Calculated properties

ε-bismuth trioxide, -3% biaxial strain in the (100) plane | r²SCAN | lattice strain perpendicular to the (100) planes 3.703 %
Ta$_3$NaRb$_2$O$_9$ in P$\bar{3}$m1 | MACE-MPA-0+D3(BJ) (machine-learned potential) (remark: without LO-TO splitting) | highest optical phonon frequency at Γ 892 cm-1
ZnLiCsO$_2$ in P3m1 | GGA-PBEsol (remark: without LO-TO splitting) | highest optical phonon frequency at Γ 542 cm-1
LiFeO$_2$ (lithium iron dioxide) in P2/c | PET-OMat-S (machine-learned potential) | frequency of the highest optical mode at Γ in the computed cell 595.8 cm-1
Zn$_2$Hg$_2$MgSe$_5$ in I$\bar{4}$m2 | GGA-PBEsol | elastic stiffness c33 71.73 GPa | elastic stiffness c44 26.00 GPa | Poisson's ratio (Voigt–Reuss–Hill average) 0.349 | speed of sound (longitudinal, polycrystalline) 3.603 km/s | isotropic aggregate V$_S$ 1.735 km/s | Debye characteristic temperature from elastic data 197.1 K
CoW$_2$Ta$_3$ in P4/mmm | EAM (force field) (remark: without LO-TO splitting) | highest optical phonon frequency at Γ 208 cm-1
Al$_4$NP$_2$Sb in P3m1, on the lattice of Ga4NP2Sb | GGA-PBEsol (remark: without LO-TO splitting) | highest optical phonon frequency at Γ 695 cm-1
TiHfPb$_2$Se$_6$ in P$\bar{1}$ | HSE | hole effective mass (harmonic mean over directions) 0.542 m_e
Al$_2$CaAs$_2$ in R$\bar{3}$m | LDA (remark: without LO-TO splitting) | highest optical phonon frequency at Γ 427 cm-1
TbSBr in Pmmn | rVV10 (remark: not the ground state) | density 5.085 g/cc | average nearest-neighbour interatomic distance 2.782 Å | cell length a 4.129 Å | b-axis length 5.412 Å | cell parameter along the c axis 7.918 Å | mean bond length between the Tb site and its 6 nearest neighbours 2.792 Å; vs observed: TbSBr (monoclinic, P21/c): density = 5.79 g/cm³ (X-ray density)
Pb$_3$Sn$_5$O$_{12}$ in P1 | r²SCAN | mean bond length at the Sn site for 6-fold coordination 2.425 Å
Sc5YN6 in P2/m | r²SCAN0 | volume 12 Å³ per atom